| Crystal | Symmetry | Theory | Remark | Magnetic moment [μB/atom] |
|---|---|---|---|---|
| Sr2ScMoO6 | P21/c | r2SCAN | - | 0.10 |
| tetragonal Ge1 La1 Pt1 | I41md | r2SCAN | - | 0.00 |
| monoclinic In1 Se4 Zr2 | P2/m | r²SCAN+rVV10 | - | 0.00 |
| monoclinic Bi5 Cu4 S10 | C2/m | r2SCAN | - | 0.00 |
| triclinic Hf2 N2 O1 | P1 | HSE06 | - | 0.00 |
| Sc2SiTe | R-3m | r²SCAN+rVV10 | - | 0.00 |
| orthorhombic ordered In0.2Al0.8As | Imm2 | r²SCAN+rVV10 | - | 0.00 |
| InTi3Se6 | Cm | r²SCAN+rVV10 | - | 0.00 |
| Pd5InTe | P4/mmm | r2SCAN | - | 0.00 |
| tetragonal Al1 In1 S4 Zn1 | I-4 | HSE06 | - | 0.00 |
| CsCl-type GdAl | Pm-3m | r2SCAN | - | 0.00 |
| Th4B2C4O | C2/m | r2SCAN | - | 0.00 |
| tetragonal Cr2 O7 Sr3 | I4/mmm | r²SCAN+U | - | 0.00 |
| trigonal Ba5 O14 V5 | P-3m1 | r2SCAN | - | 0.04 |
| hexagonal Be1 Cu4 Nd1 | P-6m2 | r2SCAN | 4f moments left out | 0.00 |
| monoclinic As1 Sb3 Te6 | P21/m | r²SCAN+D4 | - | 0.00 |